Simulation summary

* reaction Sc(cyclo[C(CH2)CHCHCHCH])* → Sc* + cyclo[C(CH2)CHCHCHCH]* on Al/Sc-terminated Al3Sc(111) precovered with 12.1 N per nm², lateral cell area: 1.16 nm²: RPBE//rev-vdW-DF2 (remark: the surface itself rearranges; the layer rearranges into a lower form than its reference; the layer has a lower arrangement that the search missed; counts from the reactant's rearranged layer; the top may be too high, as its layer is in a higher form than the reactant's; may include a further rebuilding of the surface) intrinsic activation energy of the surface step, from the adsorbed reactant 2.91 eV